r2SCAN+D3(BJ)-ATM predicts that a (11-20)-oriented surface of Hg2ZnS2Se (P3m1) (10.4 Å thick film) has an ionization potential of 5.80 eV.

PBE gives a (11-20)-oriented surface of InScO3 (R3c) (5.5 Å thick film) an ionization potential of 6.48 eV.

PBE predicts that the (11-20) surface of PbSnSSe (R3m) (6.4 Å film) has an ionization potential of 4.39 eV.

PBE predicts that a (110)-oriented surface of cubic AlP (9.7 Å thick film) has an ionization potential of 5.72 eV.

PBE predicts that the (11-20) surface of Na2PdC2 (P-3m1) (8.9 Å film) has an ionization potential of 3.73 eV.

PBE predicts that a two-dimensional crystal of Hf3TeSe2S3 has an ionization potential of 5.50 eV.

PBEsol+D3(BJ) predicts that a two-dimensional crystal of Bi2SSeTe (R3m) (3-layer stack) (remark: doubtful) has an ionization potential of 4.98 eV.

r2SCAN gives the (010) surface of K2NaAlAs2 (Ibam) (15.1 Å film) an ionization potential of 2.04 eV.